Computed values

PBEsol run on KSbO3 [R-3] finished: static relative permittivity = 7.5
HSE06 run on CuAlI4 [C2/m, No. 12], atomically thin sheet, number of layers: 3 finished: calculated E_gap = 1.48 eV
PBEsol run on scheelite-type calcium selenate, H_O, 1/16 substitution finished: substitutional energy = 3.17 eV
MS2 run on TiTaNbC3 [P3m1], neutral Ti vacancy, 24-atom cell finished: density of states N(E) averaged over approximately EF ± 0.4 eV = 0.261 states/eV per atom